Hf1 N8 Zr7 [C2/m], F-for-N substitution (site 4 of 4), 1 in 24 / optB88-vdW / N(E) within ~0.4 eV of EF 0.336 states/eV per atom
NbWO4 [I41md], neutral W vacancy, 36-atom cell / r²SCAN / N(E) within ~0.4 eV of EF 0.271 states/eV per atom
Sc3InN2 [P63/mmc] / AM05 / N(E) within ~0.4 eV of EF 0.355 states/eV per atom
1T-niobium diselenide [P-3m1], Zr-for-Nb substitution, 11.1% Zr / rVV10 / N(E) within ~0.4 eV of EF 0.565 states/eV per atom
Ba5 F2 N4 Ta1 [Cm], P-for-N substitution (4-fold site), 1 in 12 / vdW-DF2 / N(E) within ~0.4 eV of EF 0.277 states/eV per atom
N4 Y1 Zr3 [Cmmm] / HSE06 / N(E) within ~0.4 eV of EF 0.237 states/eV per atom
fluorite-type PtSn2, Ga-for-Pt substitution, 1 in 8 / r2SCAN+SOC (remark: doubtful) / N(E) within ~0.4 eV of EF 0.389 states/eV per atom
MoPd4 [I4/m] / r²SCAN / N(E) within ~0.4 eV of EF 0.743 states/eV per atom
Mo2 Nb1 V1 [Fm-3m], neutral Nb vacancy, 32-atom cell / r2SCAN+SOC / N(E) within ~0.4 eV of EF 0.786 states/eV per atom
O1 Y4 [Pm-3m], neutral Y vacancy (14-fold site), 35-atom cell / r²SCAN / N(E) within ~0.4 eV of EF 1.077 states/eV per atom
Mn5Si3-type Y5Si3 / LDA / N(E) within ~0.4 eV of EF 0.689 states/eV per atom
Ba2MgAu4Si3 [P-4m2], neutral N interstitial, 40-atom cell / HLE17 / N(E) within ~0.4 eV of EF 0.378 states/eV per atom